Calculated properties

Within DFT (r2SCAN), orthorhombic Au6Cu5Ni (Immm) is found to have a states at Fermi level with spin-orbit coupling of 0.35 per eV per atom.
Ni5Ga2Ge (I4/mmm) was studied in DFT (r2SCAN), where its unscreened plasma energy of free electrons equals 3.96 eV, its least unscreened plasma energy over polarisations equals 3.88 eV, its lowest plasmon equals 17.77 eV, its plasmonic quality −ε1/ε2 at 633 nm equals 0.58, its sunlight absorbed by an opaque piece equals 37 % and its daylight through a 10 nm film equals 30 %.
Within r2SCAN with spin–orbit coupling, trigonal CsTa3O12Se2 (P-3m1) is found to have a valence spin splitting of 0.00 meV, a valence spin splitting coefficient α of 0.00 eV Å, a conduction split off energy of 0.42 eV, a conduction spin splitting of 0.00 meV and a conduction spin splitting coefficient α of 0.00 eV Å.
orthorhombic La3SbO7 (Cmcm) was studied in DFT (r2SCAN), where its elastic constant (C11) equals 207 GPa, its elastic constant (C12) equals 97.9 GPa, its elastic constant (C13) equals 91.6 GPa, its elastic constant (C22) equals 240 GPa, its elastic constant (C23) equals 117 GPa and its elastic constant (C33) equals 263 GPa.
Within hybrid DFT (HSE06), orthorhombic CuSbF7 (Imma) is found to have a computed least direct gap of 4.92 eV and a computed band gap with spin-orbit coupling of 4.87 eV.
rhombohedral InAuS2 (R-3m) was studied in DFT (r2SCAN), where its r2SCAN gap without the coupling equals 1.26 eV.
Within DFT (r2SCAN), rhombohedral Al2Mg15Ba2 (R-3m) is found to have a states at the Fermi level per eV per atom of its element (Ba 5d) of 0.78 and a states at the Fermi level per eV per atom of its element (Al 3p) of 0.29.
Within DFT (r2SCAN), orthorhombic Ga5Pd3Ba2 (Ibam) is found to have a resistivity times mean free path along worst axis of 46.2 ×10⁻¹⁶ Ω m².
monoclinic Ni4Mg2La3 (C2/m) was studied in DFT (r2SCAN), where its reflectance (450 nm) equals 55 %, its reflectance (550 nm) equals 56 %, its reflectance (633 nm) equals 58 % and its reflectance (650 nm) equals 58 %.
Within hybrid DFT (HSE06), monoclinic Nb2ScO6 (P2_1/c) is found to have a computed band gap of 0.00 eV.
monoclinic PdNiCo6 (C2/m) was studied in DFT (r2SCAN), where its quadrupole coupling size (Pd) equals 9.12 MHz and its highest NQR line (Pd) equals 2.72 MHz.
tetragonal Ni2ThGe2 (I4/mmm) was studied in DFT (r2SCAN), where its nearest neighbours (Ni–Ge) equals 2.37 Å and its nearest neighbours (Th–Ni) equals 3.19 Å.
Within DFT (r2SCAN), Cs3PaU2O9 (P-3m1) is found to have a nearest neighbours (U–O) of 2.19 Å, a nearest neighbours (Pa–O) of 2.21 Å and a nearest neighbours (Cs–O) of 3.11 Å.
Within r2SCAN+rVV10, C12H6N4O2S2 (P21/c) is found to have an electrons per atom (filled shells, C 2p) of 2.5, a band centre from the valence band top (filled shells, C 2p) of -5.22 eV, an electrons per atom (filled shells, H 1s) of 0.7, a band centre from the valence band top (filled shells, H 1s) of -6.48 eV, an electrons per atom (filled shells, O 2p) of 3.9 and a band centre from the valence band top (filled shells, O 2p) of -6.50 eV.
Within r2SCAN+rVV10 shifted to the HSE06 gap, rhombohedral TaKI3Cl3 (R3m) is found to have a computed onset above band gap of 0.01 eV, an onset of direct absorption at 10 per μm of 2.03 eV, a direct absorption at 589 nm of 12 per μm and an efficiency of an ideal solar cell 0.5 μm thick by direct absorption of 23.5 %.
monoclinic Zr2Sc5 (C2/c) was studied in DFT (r2SCAN) (remark: metallic, and in good metals electrons carry most of the heat), where its bulk over shear modulus equals 1.73, its longitudinal sound speed equals 5.41 km/s, its transverse sound speed equals 3.09 km/s, its mean sound speed equals 3.43 km/s, its Debye temperature equals 353 K and its minimum lattice thermal conductivity equals 0.77 W/(m K).